DFT results

revTPSS run on Ca2Y4PtAu5 [I4/mmm] (remark: doubtful: it includes the strain energy of another functional's geometry) finished: enthalpy of mixing ΔH_mix from the P4/mmm end members CaY2Au3 and CaY2Pt3 = -5.098 meV atom⁻¹